Simulation summary

When an unsupported 0.7-nm-thick nanosheet with (0001) faces, made of hexagonal titanium (Ti) (P6₃/mmc) (thickness of 3 atomic planes) is calculated with RPBE on rescaled r2SCAN geometries (remark: not checked against measurements), the excess energy with respect to bulk at 0 K is 0.580 eV per atom and the energy relative to bulk, normalised to the nominal surface area (T = 0 K) is 1.83 J/m².